| Formula | System | Theory | Remark | Result |
|---|---|---|---|---|
| W atom dissolved interstitially in amorphous Ru50Ta50 | largest-void insertion with ionic relaxation, mean of the per-site values | r2SCAN meta-GGA | a learned potential made the glass | Bader charge of W at the saddle point of the lowest-barrier hop -0.10 e; Bader volume of W at the transition state of the easiest hop 17.7 Å3; on-site magnetic moment of tungsten at the saddle point of the lowest-activation-energy hop 0.0 μ_B; closest-atom distance from W at the transition state of the lowest-barrier diffusion hop 2.46 angstrom |
| baddeleyite (O2Zr) | O-H pair (O_i–H_i), charge 0, spin 1/2, about C1 symmetry, nucleus: O with 1 O at 2.04 Å, 3 Zr at 2.20 to 2.22 Å and 1 H at 2.31 Å, with the most spin | r2SCAN on HSE06 geometries | this charge is never the stable one; in a test radical the isotropic part was over 25% off the all-electron value | a_iso(¹⁷O) -87.3 MHz; A_dip(¹⁷O) (A∥ = A_iso + 2A_dip) -107 MHz |